Simulation summary

With r2SCAN+rVV10, we obtain for an unsupported 3-cation-layer ZrO$_{2}$ (111) slab cleaved from the monoclinic P21/c phase (with 4 H2O taken up on each face per 49 Å² cell) (remark: not checked against measurements; sensitive to the arrangement of H) an absolute value of the vacuum-level discontinuity across the film of 0.00 eV and an IE shift vs. bare film (from bulk E$_{v}$, avg. of both faces) of -0.85 eV.

With HSE06 on r2SCAN+rVV10 geometries, we obtain for a freestanding Hf$_{0.5}$Zr$_{0.5}$O$_{2}$ membrane with (010) faces and 6 cation layers, derived from the polar oIII polymorph (Pca2_1) (polar axis c, Hf and Zr in alternate planes, with 1 NH3 taken up on each face per 27 Å² cell) (remark: not checked against measurements; sensitive to the arrangement of H) an absolute value of the vacuum-level discontinuity across the film of 0.00 eV and an IE shift vs. bare film (from bulk E$_{v}$, avg. of both faces) of -2.09 eV.

Calculations on a free-standing (010) film of 6 cation layers cut from monoclinic (P21/c) HfO2 (with 4 H2O taken up on each face per 26 Å² cell) with PBEsol on r2SCAN+rVV10 geometries (remark: not checked against measurements; some molecules are loosely bound and turn easily; sensitive to the arrangement of H) yield an absolute value of the vacuum-level discontinuity across the film of 0.00 eV.

With r2SCAN on r2SCAN+rVV10 geometries, we obtain for a free-standing θ-Al$_{2}$O$_{3}$(100) slab (C2/m) with 6 cation layers (indexed on a 11.8 × 2.9 × 5.6 Å cell, 2×1 cell, with 2 HCl taken up on each face per 33 Å² cell) (remark: not checked against measurements; some molecules are loosely bound and turn easily; sensitive to the arrangement of H) an absolute value of the vacuum-level discontinuity across the film of 0.00 eV.

Calculations on an unsupported (100) thin film of brookite-phase TiO$_{2}$ with 6 cation layers (indexed on a 9.2 × 5.4 × 5.1 Å cell, with 3 H2O taken up on each face per 28 Å² cell) with HSE06 on r2SCAN+rVV10 geometries (remark: not checked against measurements; some molecules are loosely bound and turn easily; sensitive to the arrangement of H) yield an absolute value of the vacuum-level discontinuity across the film of 0.03 eV and an IE shift vs. bare film (from bulk E$_{v}$, avg. of both faces) of -1.17 eV.

Calculations on a substrate-free (010) film of beta-Ga$_{2}$O$_{3}$ (C2/m) made up of 10 cationic layers (indexed on a 12.2 × 3.0 × 5.8 Å cell, with 3 HF taken up on each face per 69 Å² cell) with LDA on r2SCAN+rVV10 geometries (remark: not checked against measurements; sensitive to the arrangement of H) yield an absolute value of the vacuum-level discontinuity across the film of 0.00 eV.